[B2GP-PLYP-D3(BJ)//ωB97X-D3(BJ)] Al(NCO) + H⁻ channel of DEA to gaseous AlH(NCO) (remark: not checked against measurements): reaction threshold energy from thermochemistry at 0 K = 1.04 eV
[r2SCAN-D4//ωB97X-D3(BJ)] gas-phase dissociative ionization e⁻ + Rh(MeCp)(CO) → Rh(MeCp) + CO⁺ + 2 e⁻ (remark: not checked against measurements; a ground state's spin is unsure): reaction threshold energy from thermochemistry at 0 K = 16.26 eV
[ωB97M-V//ωB97X-D3(BJ)] gas-phase dissociative electron attachment e⁻ + Mo(NtBu)2Me → Mo(NtBu)Me⁻ + NtBu (remark: not checked against measurements): reaction threshold energy from thermochemistry at 0 K = 3.71 eV
[ωB97M-V//ωB97X-D3(BJ)] LaBr + O⁺ + 2e⁻ channel in the electron ionization of gas-phase LaOBr (remark: not checked against measurements; a ground state's spin is unsure; spin-contaminated): reaction threshold energy from thermochemistry at 0 K = 21.45 eV
[CCSD(T)//ωB97X-D3(BJ)] gas-phase dissociative electron attachment e⁻ + Al(NMe2) → Al + NMe2⁻ (remark: not checked against measurements): reaction threshold energy from thermochemistry at 0 K = 3.30 eV
[PBE0-D3(BJ)//ωB97X-D3(BJ)] gas-phase ion-pair formation e⁻ + FeCpH(CO)2 → FeCpH(CO)⁻ + CO⁺ + e⁻ (remark: not checked against measurements): reaction threshold energy from thermochemistry at 0 K = 14.69 eV
[ωB97M-V//ωB97X-D3(BJ)] the gas-phase ion-pair formation e⁻ + iPrNH2 → (CH3)2CNH2⁺ + H⁻ + e⁻, parent molecule: isopropylamine (remark: not checked against measurements): reaction threshold energy from thermochemistry at 0 K = 8.24 eV
[PBE0-D3(BJ)//ωB97X-D3(BJ)] the gas-phase dissociative electron attachment e⁻ + IrF6 → IrF5 + F⁻ (remark: not checked against measurements; includes a large, rough spin-orbit shift): reaction threshold energy from thermochemistry at 0 K = -0.14 eV
[B2GP-PLYP-D3(BJ)//ωB97X-D3(BJ)] gas-phase dissociative electron attachment e⁻ + Si(iBu)F3 → SiF3 + iBu⁻ (remark: not checked against measurements): reaction threshold energy from thermochemistry at 0 K = 4.16 eV
[r2SCAN-D4//ωB97X-D3(BJ)] gas-phase dissociative ionization e⁻ + GaH2(NHMe) → GaH2 + NHMe⁺ (rearranged) + 2 e⁻ (remark: not checked against measurements): reaction threshold energy from thermochemistry at 0 K = 9.67 eV
[B2GP-PLYP-D3(BJ)//ωB97X-D3(BJ)] gas-phase ion-pair formation e⁻ + TiF4(NMe3) → TiF3(NMe3)⁺ + F⁻ + e⁻ (remark: not checked against measurements): reaction threshold energy from thermochemistry at 0 K = 8.65 eV
[PBE0-D3(BJ)//ωB97X-D3(BJ)] dissociative electron attachment to gas-phase IrO2I yielding IrO2⁻ + I (remark: not checked against measurements): reaction threshold energy from thermochemistry at 0 K = -0.83 eV
[ωB97M-V//ωB97X-D3(BJ)] CFClBr + Cl⁻ channel of DEA to gaseous CFCl2Br (remark: not checked against measurements): reaction threshold energy from thermochemistry at 0 K = -0.35 eV
[ωB97M-V//ωB97X-D3(BJ)] the gas-phase dissociative ionization e⁻ + YEtCl2 → YCl2 + C2H5⁺ + 2 e⁻ (remark: not checked against measurements): reaction threshold energy from thermochemistry at 0 K = 10.85 eV
[PBE0-D3(BJ)//ωB97X-D3(BJ)] gas-phase ion-pair formation e⁻ + Ir(Me-amd)(CO)2 → Ir(CO)2⁻ + Me-amd⁺ (rearranged) + e⁻, Me-amd: N,N'-dimethylacetamidinato (remark: not checked against measurements): reaction threshold energy from thermochemistry at 0 K = 10.48 eV
[ωB97M-V//ωB97X-D3(BJ)] gas-phase ion-pair formation e⁻ + GeMeI3 → GeMeI2⁺ + I⁻ + e⁻ (remark: not checked against measurements): reaction threshold energy from thermochemistry at 0 K = 6.82 eV
[PBE0-D3(BJ)//ωB97X-D3(BJ)] the gas-phase dissociative ionization e⁻ + SiHMeCl2 → SiMeCl2 + H⁺ + 2 e⁻ (remark: not checked against measurements): reaction threshold energy from thermochemistry at 0 K = 17.35 eV
[ωB97M-V//ωB97X-D3(BJ)] gas-phase dissociative electron attachment e⁻ + TiCp2Cl2 → TiCp2Cl⁻ + Cl (remark: not checked against measurements): reaction threshold energy from thermochemistry at 0 K = 2.11 eV
[r2SCAN-D4//ωB97X-D3(BJ)] dissociative electron attachment to gas-phase SnCl3(NC4H8) yielding SnCl2(NC4H8)⁻ + Cl, ligand: pyrrolidino (remark: not checked against measurements): reaction threshold energy from thermochemistry at 0 K = 0.20 eV
[ωB97M-V//ωB97X-D3(BJ)] gas-phase dissociative ionization e⁻ + InMeBr → InMe⁺ + Br + 2 e⁻ (remark: not checked against measurements): reaction threshold energy from thermochemistry at 0 K = 9.60 eV
[B2GP-PLYP-D3(BJ)//ωB97X-D3(BJ)] gas-phase dissociative electron attachment e⁻ + ZnMe(OH) → ZnMe + OH⁻ (remark: not checked against measurements): reaction threshold energy from thermochemistry at 0 K = 2.62 eV
[ωB97M-V//ωB97X-D3(BJ)] gas-phase dissociative ionization e⁻ + C4F10 → n-C3F7 + CF3⁺ + 2 e⁻, parent molecule: decafluorobutane: reaction threshold energy from thermochemistry at 0 K = 12.84 eV
[CCSD(T)//ωB97X-D3(BJ)] gas-phase ion-pair formation e⁻ + ZnH(OEt) → ZnH⁻ + OEt⁺ (rearranged) + e⁻ (remark: not checked against measurements): reaction threshold energy from thermochemistry at 0 K = 9.40 eV
[r2SCAN-D4//ωB97X-D3(BJ)] dissociative (e,2e) ionization of gas-phase Fe(CO)2(NO) to NO⁺ and neutral Fe(CO)2 (remark: not checked against measurements; the double hybrid and the other functionals disagree): reaction threshold energy from thermochemistry at 0 K = 12.59 eV